First-principles data

formula & symmetry & case & method & remark & result \\
\hline
ordered Mg$_{0.125}$Zn$_{0.875}$Se & F$\bar{4}$3m, #216 & Ti replacing Zn, chemically ordered alloy, 4b site, 4 Se neighbors, mean bond length 2.47 Å & r²SCAN & - & titanium Bader net charge at a total defect charge of +2 1.73 e; titanium Bader net charge at a total defect charge of +1 1.61 e; titanium Bader net charge at a total defect charge of 0 1.35 e \\
Ti on S's site in free-standing monolayer 1T-HfS2 & - & - & HSE06 & the same atoms are lower as another defect; such sites, shapes and spins missed their lab check & Bader net charge on titanium in charge state +1 0.72 e; nearest-neighbor distance of the Ti atom (to S) in the 0 charge state 2.46 Å; Δz of Ti above the outermost atomic plane (q = 0) 0.61 Å; Bader net charge on titanium in charge state 0 0.70 e; nearest-neighbor distance of the Ti atom (to S) in the -1 charge state 2.45 Å; Δz of Ti above the outermost atomic plane (q = -1) 0.63 Å \\